Simulation summary

| compound | space group | case | theory | remark | result |
|---|---|---|---|---|---|
| BaMoO6Se | P2_1/c, No. 14 | K substituting for Ba | r²SCAN with HSE06 band edges | - | 0–0 transition energy for electron capture starting from charge state 0 3.34 eV; structural relaxation energy after a defect of charge 0 captures an electron 1.24 eV; average phonon energy for electron capture in charge state 0 62 meV; Huang–Rhys factor (lower bound) for electron capture in the 0 charge state 20.1; classical CC-diagram barrier to nonradiative electron trapping by a defect of charge 0 0.89 eV; E_em (radiative e⁻ capture, initial charge 0) 2.10 eV |
| potassium triniobate | Cmcm, No. 63 | Cl substituting for O, 8f site at (0, 0.43, 0.56) | r²SCAN with HSE06 band edges | further charges may be stable | 0–0 transition energy for hole capture starting from charge state 0 3.58 eV; structural relaxation energy after a defect of charge 0 captures a hole 0.74 eV; average vibrational quantum for hole capture by a center of charge 0 88 meV; lower limit on the Huang–Rhys factor for hole capture by a center of charge 0 8.4; crossing-point barrier for nonradiative multiphonon hole capture by the center in charge state 0 2.73 eV; E_em (radiative h⁺ capture, initial charge 0) 2.84 eV |
| OI-hafnium oxide | - | N substituting for O, multiplicity 8, Wyckoff letter c, fractional position 0.13, 0.71, 0.37 | HSE | - | 0–0 transition energy for electron capture starting from charge state 0 3.56 eV; structural relaxation energy after a defect of charge 0 captures an electron 1.32 eV; average phonon energy for electron capture in charge state 0 52 meV; Huang–Rhys factor (lower bound) for electron capture in the 0 charge state 25.6; classical CC-diagram barrier to nonradiative electron trapping by a defect of charge 0 0.95 eV; E_em (radiative e⁻ capture, initial charge 0) 2.24 eV |
| PdSe2 | P21/c | Br on Se's site | r²SCAN+rVV10 with HSE06 band edges | further charges may be stable | 0–0 transition energy for hole capture starting from charge state -1 0.75 eV; structural relaxation energy after a defect of charge -1 captures a hole 0.12 eV; average vibrational quantum for hole capture by a center of charge -1 15 meV; lower limit on the Huang–Rhys factor for hole capture by a center of charge -1 8.1; crossing-point barrier for nonradiative multiphonon hole capture by the center in charge state -1 0.80 eV; E_em (radiative h⁺ capture, initial charge -1) 0.63 eV |